Computed values

Calculations on ZrSi3O8 (C2) with LAK yield a computed minimum direct band gap of 5.390 eV.